| crystal | case | functional | remark | ¹⁷O isotropic hyperfine coupling constant [MHz] | ¹⁷O anisotropic hfi parameter (A∥ − a)/2 [MHz] |
|---|---|---|---|---|---|
| baddeleyite-type HfO2 | Si-Nb pair (SiHf–NbHf), charge -2, spin 1/2, about C1 symmetry, nucleus: O with 3 Hf at 2.07 to 2.13 Å, 3.94 Å from the atom with the most spin | r²SCAN on HSE06 geometries | may be spin-contaminated; in a test radical the isotropic part was over 25% off the all-electron value | 44.6 | 4.45 |